Formula & Symmetry & Functional & Formation energy [eV per atom] \\
\hline
rhombohedral sodium lithium neptunium chloride (NaLi$_2$NpCl$_6$) & R3, no. 146 & r²SCAN+U & -2.18 \\
monoclinic sodium iron oxide (Na$_4$Fe$_2$O$_5$) & P2$_1$/c, no. 14 & r²SCAN+U & -1.72 \\